{"formula": "Ru2TiGe", "sg": "#123", "xc": "r²SCAN+rVV10", "density [g/cm3]": 9.67, "energy above the convex hull of competing phases [meV atom⁻¹]": 172, "cohesive energy [eV atom⁻¹]": 6.20, "density of states at the Fermi level [per eV per atom]": 0.24}
{"formula": "La2MgO4", "sg": "#138", "xc": "DFT (r2SCAN)", "density [g/cm3]": 6.30, "energy above the convex hull of competing phases [meV atom⁻¹]": 33, "cohesive energy [eV atom⁻¹]": 6.44}
{"formula": "BaSr2GaO4F", "sg": "#140", "xc": "DFT (r2SCAN)", "density [g/cm3]": 5.67, "energy above the convex hull of competing phases [meV atom⁻¹]": -45, "cohesive energy [eV atom⁻¹]": 5.35}
{"formula": "Ir3Ga3Ge4", "sg": "#229", "xc": "DFT (r2SCAN)", "density [g/cm3]": 10.79, "energy above the convex hull of competing phases [meV atom⁻¹]": -15, "cohesive energy [eV atom⁻¹]": 4.93, "density of states at the Fermi level [per eV per atom]": 0.28}
{"formula": "Rb2AuAs", "sg": "#63", "xc": "r²SCAN+rVV10", "density [g/cm3]": 5.75, "energy above the convex hull of competing phases [meV atom⁻¹]": -52, "cohesive energy [eV atom⁻¹]": 2.70}
{"formula": "Hf3TiNi4Ge4", "sg": "#121", "xc": "DFT (r2SCAN)", "density [g/cm3]": 9.57, "energy above the convex hull of competing phases [meV atom⁻¹]": 7, "cohesive energy [eV atom⁻¹]": 5.61}
{"formula": "La6YCd", "sg": "#121", "xc": "DFT (r2SCAN)", "density [g/cm3]": 6.24, "cohesive energy [eV atom⁻¹]": 3.66}
{"formula": "BeGeS2Cl2", "sg": "#122", "xc": "DFT (r2SCAN)", "density [g/cm3]": 2.48, "energy above the convex hull of competing phases [meV atom⁻¹]": 6, "cohesive energy [eV atom⁻¹]": 3.72}
{"formula": "BiSbAs2", "sg": "P3m1", "xc": "r²SCAN+rVV10", "density [g/cm3]": 6.88, "energy above the convex hull of competing phases [meV atom⁻¹]": 47, "cohesive energy [eV atom⁻¹]": 2.85, "density of states at the Fermi level [per eV per atom]": 0.13}
{"formula": "B2P2O7F2", "sg": "#147", "xc": "DFT (r2SCAN)", "density [g/cm3]": 2.77, "energy above the convex hull of competing phases [meV atom⁻¹]": 68, "cohesive energy [eV atom⁻¹]": 5.63}
{"formula": "InAlTe2", "sg": "#122", "xc": "r²SCAN+rVV10", "density [g/cm3]": 5.01, "energy above the convex hull of competing phases [meV atom⁻¹]": 93, "cohesive energy [eV atom⁻¹]": 3.21}
{"formula": "HfTi5O6", "sg": "#174", "xc": "r²SCAN+U", "density [g/cm3]": 6.52, "energy above the convex hull of competing phases [meV atom⁻¹]": 81, "density of states at the Fermi level [per eV per atom]": 0.07}
{"formula": "W2Si3As3SeS3", "sg": "#174", "xc": "r²SCAN+rVV10", "density [g/cm3]": 5.48, "energy above the convex hull of competing phases [meV atom⁻¹]": 31, "cohesive energy [eV atom⁻¹]": 4.82}
{"formula": "ThNi2Si2", "sg": "#139", "xc": "DFT-PBEsol", "density [g/cm3]": 8.70, "energy above the convex hull of competing phases [meV atom⁻¹]": 20, "density of states at the Fermi level [per eV per atom]": 0.53, "experimental value": "density 8.49 g/cm³ (ThCr2Si2 type, X-ray density, X-ray diffraction)"}
{"formula": "CuPS", "sg": "#144", "xc": "r²SCAN+rVV10", "density [g/cm3]": 4.12, "cohesive energy [eV atom⁻¹]": 3.87}
{"formula": "CuB4S5", "sg": "#12", "xc": "DFT (r2SCAN)", "density [g/cm3]": 2.98, "cohesive energy [eV atom⁻¹]": 4.73}
{"formula": "Ni3SiO5", "sg": "#12", "xc": "DFT (r2SCAN)", "density [g/cm3]": 5.59, "energy above the convex hull of competing phases [meV atom⁻¹]": 89, "cohesive energy [eV atom⁻¹]": 5.34}
{"formula": "Cs3ZrTeI5", "sg": "#65", "xc": "r²SCAN+rVV10", "density [g/cm3]": 4.41, "energy above the convex hull of competing phases [meV atom⁻¹]": 70, "cohesive energy [eV atom⁻¹]": 3.28}
{"formula": "LuScPt2Sb2", "sg": "#115", "xc": "DFT (r2SCAN)", "density [g/cm3]": 10.69, "energy above the convex hull of competing phases [meV atom⁻¹]": 4, "cohesive energy [eV atom⁻¹]": 5.44}
{"formula": "BaSr2Hf6N9", "sg": "P-31m", "xc": "DFT (r2SCAN)", "density [g/cm3]": 10.25, "energy above the convex hull of competing phases [meV atom⁻¹]": 35, "cohesive energy [eV atom⁻¹]": 6.54, "density of states at the Fermi level [per eV per atom]": 0.21}
{"formula": "ScAsO3", "sg": "#148", "xc": "vdW-DF-cx", "density [g/cm3]": 3.82, "energy above the convex hull of competing phases [meV atom⁻¹]": 59}
{"formula": "Li2ScTiB6", "sg": "#187", "xc": "DFT (r2SCAN)", "density [g/cm3]": 2.81, "energy above the convex hull of competing phases [meV atom⁻¹]": 24, "cohesive energy [eV atom⁻¹]": 5.58, "density of states at the Fermi level [per eV per atom]": 0.24}
{"formula": "GeF4", "sg": "#139", "xc": "optB86b-vdW", "density [g/cm3]": 4.10, "energy above the convex hull of competing phases [meV atom⁻¹]": 26, "experimental value": "GeF4 (I-43m): density 3.148 g/cm³ (solid)"}
{"formula": "Li2RhIr", "sg": "#187", "xc": "r²SCAN+rVV10", "density [g/cm3]": 9.82, "energy above the convex hull of competing phases [meV atom⁻¹]": 34, "cohesive energy [eV atom⁻¹]": 4.33, "density of states at the Fermi level [per eV per atom]": 0.54}
{"formula": "AgScV2Te4", "sg": "#53", "xc": "DFT (r2SCAN)", "density [g/cm3]": 6.40, "energy above the convex hull of competing phases [meV atom⁻¹]": 48, "cohesive energy [eV atom⁻¹]": 3.91}
{"formula": "NiIn2O4", "sg": "#91", "xc": "r²SCAN+U", "density [g/cm3]": 6.73, "energy above the convex hull of competing phases [meV atom⁻¹]": 39}
{"formula": "Nd2CuSbSe5", "sg": "#62", "xc": "r²SCAN+rVV10", "density [g/cm3]": 6.55, "energy above the convex hull of competing phases [meV atom⁻¹]": 67}
{"formula": "PbCuGe2O6", "sg": "Pbca", "xc": "r²SCAN+U", "density [g/cm3]": 6.72, "energy above the convex hull of competing phases [meV atom⁻¹]": 40}
{"formula": "Ag4Cd4Ga3AlTe6Se6", "sg": "#3", "xc": "DFT (r2SCAN)", "density [g/cm3]": 5.63, "energy above the convex hull of competing phases [meV atom⁻¹]": 23, "cohesive energy [eV atom⁻¹]": 2.89}
{"formula": "ScW2C3", "sg": "Immm", "xc": "DFT (r2SCAN)", "density [g/cm3]": 11.58, "energy above the convex hull of competing phases [meV atom⁻¹]": 133, "cohesive energy [eV atom⁻¹]": 7.38, "density of states at the Fermi level [per eV per atom]": 0.35}
{"formula": "In4AsP3", "sg": "I-42m", "xc": "r²SCAN+rVV10", "density [g/cm3]": 4.99, "energy above the convex hull of competing phases [meV atom⁻¹]": 3, "cohesive energy [eV atom⁻¹]": 3.39}
{"formula": "HoAu", "sg": "Cmcm", "xc": "DFT (r2SCAN)", "density [g/cm3]": 12.99, "energy above the convex hull of competing phases [meV atom⁻¹]": -95, "density of states at the Fermi level [per eV per atom]": 0.65}